First-principles data

Q: What does GGA-PBEsol give for RbMg4P2Bi (P4/mmm, tetragonal)?
A: The mean electron mass is 0.35 m_e.

Q: What does r2SCAN+D3(BJ) give for LuScTe3 (Cmc21, orthorhombic) (remark: doubtful)?
A: The mean electron mass is 0.63 m_e.

Task: estimate the MS-B86bl result for Ca3S2Se (P-3m1, trigonal).
Answer: mean electron mass 0.43 m_e

Q: What does GGA-PBEsol give for MgCdZnSe2S (C2)?
A: The mean electron mass is 0.13 m_e.

Q: What does r²SCAN give for TiLi2F6 (Fm-3m, cubic) (remark: doubtful)?
A: The mean electron mass is 6.49 m_e.

Task: estimate the r²SCAN result for SnTiPb2O6 (P4mm, tetragonal) (remark: doubtful).
Answer: mean electron mass 0.84 m_e

Task: estimate the SG4 result for SrBa2SiO5 (I4/mcm, tetragonal).
Answer: mean electron mass 1.15 m_e

Q: What does LDA+U give for PbHf2SiO8 (Cmm2, orthorhombic)?
A: The mean electron mass is 0.38 m_e.

Q: What does r2SCAN+SOC give for ScAs3Se2Te4 (R3m, rhombohedral)?
A: The mean electron mass is 0.11 m_e.

Q: What does TASK give for MgCa5Te6 (P31m, trigonal)?
A: The mean electron mass is 0.57 m_e.

Q: What does GGA-PBEsol give for La2SrBaSe6 (Cm, monoclinic) (remark: doubtful)?
A: The mean electron mass is 0.83 m_e.

Task: estimate the GGA-PBEsol result for Ag2SrSe2 (I4/mmm, tetragonal).
Answer: mean electron mass 0.08 m_e

Task: estimate the r2SCAN+rVV10 result for CsAuMnTe2 (Cmme) (remark: not the ground state; doubtful).
Answer: mean electron mass 0.81 m_e

Q: What does GGA-PBEsol give for AgYCaS3 (C2/m, monoclinic)?
A: The mean electron mass is 0.39 m_e.

Q: What does HSE give for SnSc2Se2S2 (Cm, monoclinic)?
A: The mean electron mass is 0.39 m_e.

Task: estimate the GGA-PBEsol result for Zn2MgRbKSe4 (Cm, monoclinic).
Answer: mean electron mass 0.19 m_e